{"compound": "K2TiRuC6", "space_group": "Fm-3m", "method": "r²SCAN", "enthalpy of formation [eV per atom]": 1.52}
{"compound": "TaPt2", "space_group": "I4/mmm, #139", "method": "GGA-PBEsol", "enthalpy of formation [eV per atom]": -0.75}
{"compound": "FeMnPt3Ni4", "space_group": "Imm2", "method": "BEEF-vdW", "remark": "doubtful: it includes the strain energy of another functional's geometry", "enthalpy of formation [eV per atom]": -0.13}
{"compound": "La7YSe12", "space_group": "C2, #5", "method": "PET-OMAD-S (machine-learned potential)", "enthalpy of formation [eV per atom]": -1.82}